Computed values

According to PW6B95-D3(BJ)//ωB97X-D3(BJ), the product complex of the gas-phase ligand exchange Sb(N(CH3)2)3 + AlH3 → SbH(N(CH3)2)2 + AlH2(N(CH3)2) (spin-zero state) (remark: not checked against measurements) has an enthalpy relative to the separated reactants at 298 K of -224.7 kJ/mol. At the ωB97M-V//ωB97X-D3(BJ) level, an intermediate in the gas-phase ligand-exchange reaction WH(O)Cl3 + BH3 → WH2(O)Cl2 + BH2Cl (on the singlet surface, new bonds made with the old ones still present) (remark: not checked against measurements) shows an enthalpy relative to the separated reactants at 298 K of -65.7 kJ/mol. According to PW6B95-D3(BJ)//ωB97X-D3(BJ), the reactant complex of the gas-phase oxidative addition Mo(EtCp)2 + CH3CH2I → Mo(C2H5)(EtCp)2I (multiplicity = 3) (remark: not checked against measurements) has an enthalpy relative to the separated reactants at 298 K of -20.6 kJ/mol. According to r2SCAN-D4//ωB97X-D3(BJ), the reactant complex of the gas-phase protolysis Rh(EtCp)(cod) + HCOOH → Rh(HCOO)(cod) + EtCpH (singlet; EtCpH: 1-ethylcyclopentadiene, cod: 1,5-cyclooctadiene) (remark: not checked against measurements) has an enthalpy relative to the separated reactants at 298 K of -34.9 kJ/mol. At the PBE0-D3(BJ)//ωB97X-D3(BJ) level, the product-complex minimum on the gas-phase potential energy surface for the protolysis Hf(CH3O)4 + PH3 → Hf(CH3O)3(PH2) + CH3OH (spin-zero state) (remark: not checked against measurements) shows an enthalpy relative to the separated reactants at 298 K of 49.6 kJ/mol. At the r2SCAN-D4//ωB97X-D3(BJ) level, the reactant complex of the gas-phase protolysis Rh(NH2)2F4 + NH3 → Rh(NH2)3F3 + HF (quartet) (remark: not checked against measurements) shows an enthalpy relative to the separated reactants at 298 K of -5.4 kJ/mol. According to PW6B95-D3(BJ)//ωB97X-D3(BJ), the reactant complex of the gas-phase abstraction Cu(hfac)(vtms) + H → Cu(Si(CH2)(CH3)2(CHCH2))(hfac) + H2 (doublet; hfac: hexafluoroacetylacetonate, vtms: vinyltrimethylsilane, SiC5H12) (remark: not checked against measurements) has an enthalpy relative to the separated reactants at 298 K of -53.2 kJ/mol. At the PBE0-D3(BJ)//ωB97X-D3(BJ) level, the product complex of the gas-phase protolysis MnCp2 + PH3 → Mn(PH2)Cp + CpH (sextet) (remark: not checked against measurements; a ground state's spin is unsure) shows an enthalpy relative to the separated reactants at 298 K of 29.9 kJ/mol. According to ωB97M-V//ωB97X-D3(BJ), the product complex of the gas-phase ligand exchange Ta((CH3)3CN)(N(CH3)2)3 + SiH2Cl2 → Ta((CH3)3CN)(N(CH3)2)2Cl + SiH2ClN(CH3)2 (spin-zero state) (remark: not checked against measurements) has an enthalpy relative to the separated reactants at 298 K of -142.6 kJ/mol. At the PBE0-D3(BJ)//ωB97X-D3(BJ) level, the reactant complex of the gas-phase abstraction Ir(Me-amd)(CO)2 + NH2 → Ir(CH3NC(CH2)NCH3)(CO)2 + NH3 (doublet; Me-amd: N,N'-dimethylacetamidinate) (remark: not checked against measurements) shows an enthalpy relative to the separated reactants at 298 K of -18.4 kJ/mol. At the PBE0-D3(BJ)//ωB97X-D3(BJ) level, the reactant complex of the gas-phase abstraction Al(CH3CH(CH3)O)(CH3)2 + Br → Al(CH3CH(CH2)O)(CH3)2 + HBr (spin-1/2 state) (remark: not checked against measurements) shows an enthalpy relative to the separated reactants at 298 K of -134.9 kJ/mol. At the PBE0-D3(BJ)//ωB97X-D3(BJ) level, the reactant-side complex (gas-phase ligand exchange, TaH2F3 + BH3 → TaH3F2 + BH2F) (spin-zero state) (remark: not checked against measurements) shows an enthalpy relative to the separated reactants at 298 K of -197.4 kJ/mol. At the r2SCAN-D4//ωB97X-D3(BJ) level, an intermediate of the gas-phase ligand exchange Sc(acac)3 + AlH3 → ScH(acac)2 + AlH2(acac) (singlet, with both the old and the new bonds, off the path; acac: acetylacetonate) (remark: not checked against measurements) shows an enthalpy relative to the separated reactants at 298 K of -117.2 kJ/mol. According to r2SCAN-D4//ωB97X-D3(BJ), the reactant complex of the gas-phase ligand exchange Rh(acac)(cod) + Al(CH3)2Cl → Rh(cod)Cl + Al(acac)(CH3)2 (singlet; acac: acetylacetonate, cod: 1,5-cyclooctadiene) (remark: not checked against measurements) has an enthalpy relative to the separated reactants at 298 K of -90.1 kJ/mol. According to PW6B95-D3(BJ)//ωB97X-D3(BJ), the reactant complex of the gas-phase protolysis Cu(iPr-amd) + (CH3)3CNH2 → Cu((CH3)3CNH) + HiPr-amd (singlet; HiPr-amd: N,N'-diisopropylacetamidine, iPr-amd: N,N'-diisopropylacetamidinate) (remark: not checked against measurements) has an enthalpy relative to the separated reactants at 298 K of -139.7 kJ/mol. At the PBE0-D3(BJ)//ωB97X-D3(BJ) level, the reactant complex of the gas-phase ligand exchange ScBr3 + SiH(CH3)3 → ScHBr2 + SiBr(CH3)3 (singlet) (remark: not checked against measurements) shows an enthalpy relative to the separated reactants at 298 K of -79.6 kJ/mol. At the ωB97M-V//ωB97X-D3(BJ) level, the reactant complex of the gas-phase ligand exchange AlH(CH3CH(CH3)O)(CH3) + AlH3 → AlH2(CH3CH(CH3)O) + AlH2(CH3) (spin-zero state) (remark: not checked against measurements) shows an enthalpy relative to the separated reactants at 298 K of -187.5 kJ/mol. At the r2SCAN-D4//ωB97X-D3(BJ) level, the reactant complex of the gas-phase abstraction Ru(Me-amd)2(CO)2 + CH3 → Ru(CH3NC(CH2)NCH3)(Me-amd)(CO)2 + CH4 (doublet; Me-amd: N,N'-dimethylacetamidinate) (remark: not checked against measurements) shows an enthalpy relative to the separated reactants at 298 K of -5.3 kJ/mol. According to ωB97M-V//ωB97X-D3(BJ), the product complex of the gas-phase ligand exchange Sc(Me-amd)Cp2 + AlCl3 → ScCp2Cl + Al(Me-amd)Cl2 (singlet; Me-amd: N,N'-dimethylacetamidinate) (remark: not checked against measurements) has an enthalpy relative to the separated reactants at 298 K of -185.5 kJ/mol. At the PBE0-D3(BJ)//ωB97X-D3(BJ) level, the reactant complex of the gas-phase abstraction Ir(Me-amd)(CO)2 + OH → Ir(CH3NC(CH2)NCH3)(CO)2 + H2O (doublet; Me-amd: N,N'-dimethylacetamidinate) (remark: not checked against measurements) shows an enthalpy relative to the separated reactants at 298 K of -116.4 kJ/mol. According to PW6B95-D3(BJ)//ωB97X-D3(BJ), the product complex of the gas-phase ligand exchange Pt(MeCp)(CH3)3 + Al(C2H5)3 → Pt(C2H5)(MeCp)(CH3)2 + Al(C2H5)2(CH3) (spin-zero state) (remark: not checked against measurements) has an enthalpy relative to the separated reactants at 298 K of -46.2 kJ/mol. According to r2SCAN-D4//ωB97X-D3(BJ), the reactant-side complex (gas-phase ligand exchange, TaHI4 + AlH3 → TaH2I3 + AlH2I) (spin-zero state) (remark: not checked against measurements) has an enthalpy relative to the separated reactants at 298 K of -125.4 kJ/mol. At the PBE0-D3(BJ)//ωB97X-D3(BJ) (ωB97X-V for some structures) level, the precursor complex of the gas-phase proton-transfer ligand exchange Ni(acac)2 + (CH3)3CNH2 → Ni((CH3)3CNH)(acac) + Hacac (triplet; Hacac: acetylacetone (enol), acac: acetylacetonate) (remark: not checked against measurements; a ground state's spin is unsure) shows an enthalpy relative to the separated reactants at 298 K of -87.9 kJ/mol. At the ωB97M-V//ωB97X-D3(BJ) level, the post-reaction complex for the gas-phase ligand metathesis ReCl5 + AlH(CH3)2 → ReHCl4 + Al(CH3)2Cl (multiplicity = 3) (remark: not checked against measurements; strong spin-orbit coupling is left out) shows an enthalpy relative to the separated reactants at 298 K of -227.3 kJ/mol.